At the PBEsol+U+V (U and V by linear response) level, Ag1 Au1 Cs4 Ni2 O8 (Cm) (element: Ni) shows a PBEsol+U+V max. site moment of 0.91 μ_B.